Simulation summary

r2SCAN meta-GGA predicts that Ba3Mg4Si4 [Immm] has a smallest silicon–silicon separation d_min of 2.47 Å, a nearest-neighbour Mg–Si distance of 2.82 Å and a nearest-neighbour Ba–Si distance of 3.34 Å.

r2SCAN meta-GGA predicts that tetragonal FrAuH3 [I4/mmm] has a nearest-neighbour Au–H distance of 1.64 Å and a nearest-neighbour Fr–H distance of 3.34 Å.

r²SCAN+U gives monoclinic AgCu4(AsO4)3 [C2/c] a nearest-neighbour As–O distance of 1.68 Å, a nearest-neighbour Cu–O distance of 1.91 Å and a nearest-neighbour Ag–O distance of 2.49 Å.

r2SCAN meta-GGA gives Hf2FeRu [P4/mmm] a nearest-neighbour Hf–Fe distance of 2.74 Å and a nearest-neighbour Hf–Ru distance of 2.79 Å.

r2SCAN meta-GGA predicts that tetragonal TaNi2Ru [I4/mmm] has a smallest nickel–nickel separation d_min of 2.59 Å and a nearest-neighbour Ta–Ru distance of 2.59 Å.

r²SCAN+rVV10 gives Ba4AuI2Cl [P2/m] a nearest-neighbour Ba–Au distance of 3.15 Å, a nearest-neighbour Ba–Cl distance of 3.22 Å and a nearest-neighbour Ba–I distance of 3.55 Å.

r²SCAN+U predicts that monoclinic AgNi(CO3)2 [C2/c] has a nearest-neighbour C–O distance of 1.28 Å, a nearest-neighbour Ni–O distance of 2.09 Å and a nearest-neighbour Ag–O distance of 2.11 Å.

r2SCAN meta-GGA gives orthorhombic LiBi3O4Br2 [Amm2] a nearest-neighbour Li–O distance of 2.07 Å, a nearest-neighbour Bi–O distance of 2.24 Å and a nearest-neighbour Bi–Br distance of 3.35 Å.

r2SCAN meta-GGA gives cubic Ra2LuPaO6 [Fm-3m] a nearest-neighbour Pa–O distance of 2.18 Å, a nearest-neighbour Lu–O distance of 2.21 Å and a nearest-neighbour Ra–O distance of 3.11 Å.

r2SCAN meta-GGA gives ZrRhPtIn [I-4m2] a nearest-neighbour Rh–In distance of 2.86 Å, a nearest-neighbour Zr–Pt distance of 2.86 Å and a nearest-neighbour Zr–Rh distance of 2.86 Å.

r2SCAN meta-GGA gives tetragonal Na4CrO5 [I4] a nearest-neighbour Cr–O distance of 1.66 Å and a nearest-neighbour Na–O distance of 2.25 Å.

r2SCAN meta-GGA gives monoclinic Ce6Ru2Pb [C2/m] a nearest-neighbour Ce–Ru distance of 2.27 Å, a smallest cerium–cerium separation d_min of 2.69 Å and a nearest-neighbour Ce–Pb distance of 3.32 Å.